Simulation summary

PBEsol+D3 run on Cd2Hg2ZnSe3S2 (space group Cm) (remark: doubtful: it includes the strain energy of another functional's geometry) finished: energy of mixing ΔE_mix (reference states: Cd2Hg2ZnS5 and Cd2Hg2ZnSe5, both in space group Cm) = 2.706 meV per atom
DFT-r2SCAN run on Ni8Cu (space group I4/mmm), neutral vacant Ni site (next to 1 Cu and 11 Ni), 27-atom cell, Ni-rich growth conditions finished: defect formation enthalpy ΔHf = 1.50 eV
SevenNet-0+D3(BJ) (machine-learned potential) run on ZnBi2F12, neutral vacant F site (site 3 of 6) in a sheet, 30-atom simulation cell, with respect to the elemental phases finished: defect formation enthalpy ΔHf = 1.45 eV
revPBE0 run on Ba2InSnAs (space group P21/m) finished: theoretical energy band gap = 1.06 eV
DFT-r2SCAN run on Rb6Li2Ag4Bi3Sb (space group Cm) finished: ΔHf = -0.37 eV atom⁻¹
DFT (LDA) run on CoPdSi (space group P4/nmm), neutral antisite Si on the Pd sublattice, 24 atoms/cell finished: density of states within about 0.4 eV of the Fermi energy = 0.656 states/eV per atom
MACE-MPA-0 (machine-learned potential) run on Hf2FeNi6 (space group C2/m) finished: ΔHf = -0.41 eV atom⁻¹
DFT-PBEsol run on LaPd2Ga (space group P63/mmc) finished: ΔHf = -0.83 eV atom⁻¹
r2SCAN+D4 run on Rb3OI (space group P63/mmc), (11-20) facet, film thickness 15.4 Å finished: valence band maximum below the vacuum level = 1.67 eV
DFT-PBEsol run on Co2AlGe2 (space group P-3m1), neutral Al vacancy, 30-atom cell finished: mean outward relaxation of the nearest neighbours around the defect = -0.022 Å, maximum host-atom displacement Δr_max = 0.052 Å
DFT-r2SCAN run on ZnBi2O6 (space group P-31m) finished: cell length a = 5.452 Å, c-axis lattice parameter = 4.468 Å
DFT-HSE06 run on Cs2NaAsBr6 (space group Fm-3m), neutral H interstitial, 30-atom cell finished: theoretical widest band gap in the vicinity of the Fermi level = 2.280 eV, theoretical gap between the highest occupied and lowest unoccupied levels = 0.458 eV, net spin magnetization integrated over the cell = 1 Bohr magnetons, largest local magnetic moment (spin contribution) = 0.238 Bohr magnetons
DFT (LDA) run on GaAl3PSb3 (space group R3m), (11-20) surface, 10.6 Å film (remark: doubtful: it includes the strain energy of another functional's geometry) finished: surface energy = 0.65 J/m²
r2SCAN+SOC run on Ti2Ga (space group Cmcm), Ti-site Hf (next to 6 Ga and 6 Ti), x_Hf = 12.5% finished: density of states within about 0.4 eV of the Fermi energy = 0.885 states/eV per atom
DFT-PBEsol run on Ru4RhAl5 (space group P4/m) finished: frequency of the lowest Γ-point optical mode (negative values denote imaginary frequencies) = 135.3 cm-1
TASK run on GdMnGe2O7 (space group Cmme) finished: largest local magnetic moment (spin contribution) = 6.754 Bohr magnetons
MACE-MPA-0 (machine-learned potential) run on HfNb3C4 (space group Cmmm), Nb-site Ti (site 1 of 2), 1 out of 12 finished: substitution energy = -0.67 eV
TASK run on A-type Y2O3, Y-site W, 1 out of 18 finished: net spin magnetization integrated over the cell = 3 Bohr magnetons, largest local magnetic moment (spin contribution) = 2.307 Bohr magnetons
PBEsol+D3 run on GaAl5N5P (space group Cm), neutral vacant Al site (site 2 of 5), 36 atoms/cell finished: net spin magnetization integrated over the cell = 1 Bohr magnetons, largest local magnetic moment (spin contribution) = 0.260 Bohr magnetons
DFT-HSE06 run on CaMg8Al4 (space group C2/m) finished: density of states within about 0.4 eV of the Fermi energy = 0.341 states/eV per atom
DFT-r2SCAN run on CsGdTe4 (space group P4/nbm), (100) surface, 13.5 Å film finished: valence band maximum below the vacuum level = 4.63 eV
DFT-r2SCAN run on CrB-type NiB, (001) facet, film thickness 5.9 Å finished: density of states within about 0.2 eV of the Fermi energy = 0.315 states/eV per atom
vdW-DF3-opt1 run on La5Si2Sb (space group Fmmm) (remark: doubtful: the cells may differ in a second way, such as a distortion that only some of them made, so their differences needn't come from the stated change) finished: density of states within about 0.4 eV of the Fermi energy = 1.194 states/eV per atom
DFT-HSE06 run on ZrTiSn (space group I4/mmm), (100) facet, film thickness 7.9 Å finished: density of states within about 0.2 eV of the Fermi energy = 0.563 states/eV per atom, degree of spin polarisation around EF = 2.61 %, largest local magnetic moment (spin contribution) = 1.649 Bohr magnetons
DFT-r2SCAN run on Zn7SeTe6 (space group R3m) finished: theoretical widest band gap in the vicinity of the Fermi level = 1.215 eV, theoretical gap between the highest occupied and lowest unoccupied levels = 1.215 eV
DFT-PBEsol run on RhIn2 (space group Fm-3m), (311) facet, film thickness 11.4 Å finished: work function = 4.17 eV
rMS-RPBEl run on Na3N (space group Pm-3m), N-site O, 1 out of 8 finished: substitution energy = -4.58 eV
SevenNet-l3i5 (machine-learned potential) run on ZnTiO3 (space group P-1) finished: ΔHf = -2.32 eV atom⁻¹; vs lab value: ZnTiO3 (R-3): formation enthalpy = -309.1 kcal/mol (298 K)
DFT-r2SCAN run on Ta3TiC4 (space group I4/mmm) finished: density of states within about 0.4 eV of the Fermi energy = 0.304 states/eV per atom
HISS run on Cd4HgS4Se (space group Cm), (010) facet, film thickness 8.3 Å finished: valence band maximum below the vacuum level = 6.75 eV
DD-r2SCANH run on TiSi4C5 (space group Imm2), C-site Ge (next to 4 Si), 1 out of 25 finished: theoretical widest band gap in the vicinity of the Fermi level = 1.540 eV, theoretical gap between the highest occupied and lowest unoccupied levels = 1.540 eV
HSE06@PBE run on SiGe (space group Cm), (010) facet, d_slab = 7.9 Å, hydrogen termination finished: E_vac − E_CBM = 3.10 eV